Within DFT-PBE, Pt₆InBi in P4/mmm, no. 123 (+0.75% [001] uniaxial strain) is found to have a cell length a of 4.090 Å, a unit cell dimension c of 8.286 Å, a ρ of 17.90 g/cc, an average distance from each atom to its closest neighbor of 2.868 Å, a distance from bismuth to the closest atom in its first coordination shell of 2.892 Å and a maximum distance from Bi to its first-shell neighbors of 2.964 Å.

Sr3BAsO3 in P63/mmc was studied in DFT-PBE, where its ρ equals 4.110 g/cc, its average distance from each atom to its closest neighbor equals 2.073 Å, its cell length a equals 5.322 Å, its unit cell dimension c equals 13.07 Å and its average distance from the Sr site to its first coordination shell equals 2.606 Å.

Within DFT-PBEsol, Lu in P63/mmc is found to have a density of electronic states g(E) within roughly 0.2 eV on either side of the Fermi level of 1.734 states/eV per atom and a Fermi-surface average of vF of 2.902 10⁵ m/s.

Within DFT-PBE, B1 NdS ((001)-plane biaxial strain: +2%, cell clamped out of plane) is found to have a magnetization M of 1.85 μB/atom.

AlGa₃N₄ in Pmm2, no. 25 was studied in HSE06@PBE, where its calculated energy band gap equals 2.56 eV. Measurements on Al0.25Ga0.75N (alloy) find an optical gap of 4.2 eV (film, nanostructure, 10 K, approximate absorption edge, waveguide layer in GaN quantum dot heterostructure, photoluminescence excitation).

Au₂CuInSn₄ in P2/m, no. 10 was studied in LAK, where its density of electronic states g(E) within roughly 0.2 eV on either side of the Fermi level equals 0.385 states/eV per atom.

Within DFT-PBEsol, β-MnO₂ ((100)-plane biaxial strain: -1.5%, cell clamped out of plane) is found to have a magnetization M of 0.00 μB/atom.

Pd₂GeSi in P2₁/m, no. 11 was studied in DFT-PBE (remark: doubtful: it includes the strain energy of another functional's geometry), where its heat of formation equals -0.47 eV/atom.

Within DFT-PBE, Li₃Pb in Fm3̄m, no. 225 (remark: without LO-TO splitting) is found to have a maximum zone-center phonon frequency (no LO-TO splitting) of 330 cm⁻¹.

Within DFT-PBEsol, MgGeN₂ in P3m1, no. 156 is found to have a cell volume per atom of 12.0 Å³ per atom.

Zr3Mo4CrN8 in P3m1 (+1.6% uniaxial strain along [0001]) was studied in PET-OMat-S (machine-learned potential), where its cell volume per atom equals 10.8 Å³ per atom.

HfZrSi2O8 in P2 was studied in DFT-r2SCAN (remark: doubtful: it includes the strain energy of another functional's geometry), where its heat of formation equals -3.17 eV/atom.

Within DFT-PBE, low kalsilite (KAlSiO₄) ((0001)-plane biaxial strain: +2%, cell clamped out of plane) is found to have an E_strain of 4.270 meV per atom and an average in-plane stress (σxx + σyy)/2 (tensile > 0) of 2.128 GPa.

HfNbSi₂C₄ in P3m1, no. 156 (-1.5% [0001] uniaxial strain) was studied in DFT-PBEsol, where its cell length a equals 3.282 Å, its unit cell dimension c equals 21.45 Å, its ρ equals 6.234 g/cc, its average distance from each atom to its closest neighbor equals 1.946 Å, its distance from hafnium to the closest atom in its first coordination shell equals 2.064 Å and its maximum distance from Hf to its first-shell neighbors equals 2.258 Å.

HgZnSeTe in R3m, no. 160 (-3% [0001] uniaxial strain) was studied in DFT-PBE, where its cell volume per atom equals 29.6 Å³ per atom.

Within PET-MAD-S 1.6 (machine-learned potential), Pb₂Si₃ in Cm, no. 8 (remark: without LO-TO splitting) is found to have a maximum zone-center phonon frequency (no LO-TO splitting) of 460 cm⁻¹.